First-principles data

rhombohedral Li₄Fe₃AlO₈ in R3̄m, transition: Néel / HSE06 fit to orders, Monte Carlo / Néel point from a fit to magnetic orders with the HSE06 hybrid functional 52 K
GdAlO3 perovskite in Pnma, transition: Néel / HSE06 fit to orders, Monte Carlo / Néel point from a fit to magnetic orders with the HSE06 hybrid functional 5 K [experiment: Néel temperature = 3.87 K]
tetragonal CuFe₂GaTe₄ in I4̄2m / HSE06 fit to orders, Monte Carlo (remark: classical, and 326 K with the quantum factor) / Néel point from a fit to magnetic orders with the HSE06 hybrid functional 217 K